CuRu₃ (Pm3̄m, #221) by r2SCAN meta-GGA (remark: doubtful: it includes the strain energy of another functional's geometry) => formation energy per atom 0.34 eV/atom
ordered Hf₀.₅Ti₀.₅Si₂ (Amm2, #38) by PET-OMAD-S (machine-learned potential) => formation energy per atom -0.66 eV/atom
V₃Ga (Cmmm, #65) by PW91 => formation energy per atom -0.08 eV/atom
SnSi₂CGe₂ (Imm2, #44) by DFT-LDA => formation energy per atom 0.39 eV/atom
Bi4Sb2Te9 (C2/m), sheet, 1 layer by PET-OMat-S+D3(BJ) (machine-learned potential) => formation energy per atom -0.11 eV/atom
Ge3Si (P3m1) by PET-MAD-S 1.6 (machine-learned potential) => formation energy per atom 0.02 eV/atom
In₅Ga₃Al₂Sb₁₀ (Pm, #6) by PBEsol+D3 (remark: doubtful: it includes the strain energy of another functional's geometry) => formation energy per atom -0.08 eV/atom
VReSi4 (C2/m) by DFT (PBE) => formation energy per atom -0.42 eV/atom
Cd₃STe₂ (I4̄m2, #119) by DFT (PBEsol) (remark: doubtful: it includes the strain energy of another functional's geometry) => formation energy per atom -0.41 eV/atom
sudburyite (PdSb) (P6₃/mmc, #194) by revPBE (remark: doubtful: it includes the strain energy of another functional's geometry) => formation energy per atom -0.30 eV/atom
Si₅C₃Ge₂ (Cm, #8) by AM05 (remark: doubtful: it includes the strain energy of another functional's geometry) => formation energy per atom 0.19 eV/atom
In₂Ga₂ScAlN₆ (P1, #1) by r2SCAN meta-GGA (remark: doubtful: it includes the strain energy of another functional's geometry) => formation energy per atom -0.78 eV/atom